First-principles data

Compound, Space group, Case, Functional, Result
Ru12W, Im-3, -, LAK, DOS near EF (about ±0.4 eV) 1.075 states/eV per atom
Pt2IrBa6, R-3, "Ba-site Y, substitution level 1/24", HSE06 hybrid DFT, DOS near EF (about ±0.4 eV) 0.555 states/eV per atom
Al3Ni2Ru2Ti, Amm2, "Ru-site Co, with 12.5% cobalt", r2SCAN meta-GGA, DOS near EF (about ±0.4 eV) 0.453 states/eV per atom
CrAl2, I41/amd, -, HISS, DOS near EF (about ±0.4 eV) 0.301 states/eV per atom; spin polarisation near the Fermi level -28.89 %; maximum local spin moment 3.664 Bohr magnetons